DFT results

- Hf2Zr2B2Cl3 (space group R3m, #160): optB86b-vdW volume 18 Å³/atom
- K3Sn2GeSb3 (space group P3m1): r²SCAN+rVV10 volume 35 Å³/atom
- intermetallic YAg4In (space group F-43m, #216): DFT-r2SCAN volume 20 Å³/atom
- sodium bismuth selenide NaBiSe2 (space group Fdd2, #43): r²SCAN+rVV10 volume 26 Å³/atom